Calculated properties

crystal, space group, case, functional, remark, energy per atom referenced to the P3m1-ordered phase with 6% unlike pairs [meV atom⁻¹]
trigonal ordered MoSe₁.₅Te₀.₅, "P3̄m1, no. 164", "24% unlike-species pairs, P3̄m1 ordering", LDA, doubtful: it includes the strain energy of another functional's geometry, 1.035